First-principles data

SV (P-6m2), neutral vanadium vacancy, 36-site supercell by rVV10 -> density of electronic states g(E) within roughly 0.4 eV on either side of the Fermi level 0.700 states/eV per atom
α-O8V2Zn3, Ag incorporated on the vanadium sublattice, on 1 of 4 sublattice sites by r²SCAN -> net spin magnetisation per cell 4 Bohr magnetons, maximum local spin moment 0.787 Bohr magnetons